{"formula": "Mn2PtGa", "sg": "Pmmm", "xc": "MACE-MPA-0 (machine-learned potential)", "B_0 [GPa]": 129}